DFT results

| Crystal | Symmetry | Case | Functional | Remark | Result | measured |
|---|---|---|---|---|---|---|
| ordered Ga0.7Al0.3(100) | C2/m | film 14.8 angstroms in thickness | HSE12s | - | density of states within about 0.2 eV of the Fermi level 0.352 states/eV per atom | - |
| Ni8B3C | P422 | - | PET-OMat-S (machine-learned potential) | - | elastic Debye temperature 479.7 K | - |
| Ti5In | P-62m | - | BEEF-vdW | - | computed band gap 0.00 eV | - |
| Ni3Al intermetallic | Pmmn | (001) surface plane, film 4.3 angstroms in thickness | HSEsol | - | computed band gap 0.00 eV | bulk Ni3Al (phase not stated): band gap 0 eV (metallic, no gap) |
| tin platinum selenide (SnPt3Se8) | P-3m1 | In_Pt (site 1 of 2), substitution level 1/9 | optB88-vdW | doubtful: it includes the strain energy of another functional's geometry | substitution energy -0.08 eV | - |
| Mg6CuZn | I4/mmm | (100) surface, 8.8 Å film | HSE | doubtful | density of states within about 0.2 eV of the Fermi level 0.313 states/eV per atom | - |
| Mn3Ge | Pm-3m | (311) surface, 6.5 Å film | HSE | - | net magnetic moment 2.74 μB per atom | - |
| PtNi4CuAl4 | Amm2 | - | HSE | doubtful: it includes the strain energy of another functional's geometry | formation energy -0.65 eV per atom | - |
| In3Ga3PSb5 | Cm | H_i[0], 36-atom cell, μ_i = μ_i(pure element) | r²SCAN | doubtful: the k-mesh, or the interpolation on it, may be too coarse | formation energy 1.22 eV | - |
| ZrAu2Ga | Fm-3m | (110) surface, 7.0 Å film | r2SCAN+SOC | - | work function 4.44 eV | - |
| ordered Ba0.5Sr0.5Ca2PSb | I4mm | - | HSE | - | volume 36.8 Å³ per atom | - |
| silver aluminum telluride (AgAlTe2) | Pmn21 | (010) surface plane, film 8.8 angstroms in thickness | GGA-PBEsol | - | ionization potential 4.82 eV | - |
| lanthanum titanium aluminum germanide (LaTiAlGe2) | I-4m2 | (100) surface plane, film 4.1 angstroms in thickness | r²SCAN | - | computed band gap 0.29 eV | - |
| lanthanum zinc chromium oxide (La2ZnCrO6) | R-3 | V_La[0], 40-atom cell, μ_i = μ_i(pure element) | r2SCAN+rVV10 | - | formation energy 9.90 eV | - |
| bismuth indium oxide (BiInO3) | R3c | Ti_Bi, substitution level 1/8 | SOGGA | - | net spin moment of the cell 0.999 μB; largest spin moment on one atom 0.746 μB | - |
| manganese aluminum boride (MnAlB) | C2/m | (010) surface plane, film 5.8 angstroms in thickness | r2SCAN+rVV10 | - | work function 4.46 eV | - |
| BiF3 | P-3c1 | (0001) surface, 10.7 Å film | HISS | - | ionization potential 9.78 eV | - |
| thorium ruthenium silicide (ThRuSi3) | I4mm | As_Si (4-fold site), substitution level 1/15 | MS1 | - | density of states within about 0.4 eV of the Fermi level 0.377 states/eV per atom | - |
| LaYCu2 | Fm-3m | (110) surface, 7.5 Å film | GGA-PBEsol | doubtful | density of states within about 0.2 eV of the Fermi level 1.028 states/eV per atom | - |
| palladium gold silicide (Pd2AuSi4) | R-3m | (10-11) surface plane, film 10.0 angstroms in thickness | HSE | - | work function 4.92 eV | - |
| Ti3Al7 intermetallic | C2/m | (110) surface plane, film 15.0 angstroms in thickness | GGA-PBEsol | - | surface energy 1.89 J/m² | - |
| YbGa | Pm-3m | (110) surface, 7.5 Å film | MS-PBEl | 4f levels left out | computed band gap 0.00 eV | - |
| CdAt3 | C2 | V_At[0] (site 2 of 4), 32-atom simulation cell | HLE17 | - | net spin moment of the cell 1 μB; largest spin moment on one atom 0.233 μB | - |
| manganese cobalt aluminum boride (Mn2CoAl2B2) | Cmmm | (100) surface plane, film 7.1 angstroms in thickness | PET-OMat-S (machine-learned potential) | - | surface energy 2.95 J/m² | - |
| Tl3OAt | P63/mmc | - | r²SCAN | - | hole mass (harmonic mean over directions) 0.404 m_e | - |
| CaPtGa intermetallic | P-6m2 | B_i[0], 36-atom simulation cell | r²SCAN | - | density of states within about 0.4 eV of the Fermi level 0.510 states/eV per atom | - |
| vanadium niobium molybdenum oxide (VNbMo2O10) | P4mm | C_i[0], 28-atom simulation cell | PBEsol+DMFT | - | largest lasting moment of a d shell in the paramagnet 0.696 μB; largest instantaneous moment of a d shell 1.590 μB | - |
| NbW2Mo5 intermetallic | I4/mmm | Mo_Nb[0], 32-atom simulation cell | r²SCAN | - | density of states within about 0.4 eV of the Fermi level 0.484 states/eV per atom | - |
| NaAg3ZrSe3S | R3m | - | GAM | - | longitudinal speed of sound in a polycrystal 2.781 km/s; transverse speed of sound in a polycrystal 1.453 km/s; elastic Debye temperature 156.0 K | - |
| W8Mo intermetallic | I4/mmm | - | r²SCAN | - | density of states within about 0.2 eV of the Fermi level 0.420 states/eV per atom | - |
| beryllium zinc telluride (BeZnTe2) | Pmn21 | I_Te (next to 3 Be and 1 Zn), substitution level 1/16 | TASK | - | computed widest gap near the Fermi level 2.822 eV; computed gap between filled and empty levels 0.000 eV | - |
| ordered CaSn0.75Ge0.25N2 | R-3m | Bi_Sn, substitution level 1/6 | LDA | doubtful: it includes the strain energy of another functional's geometry | substitution energy 2.73 eV | - |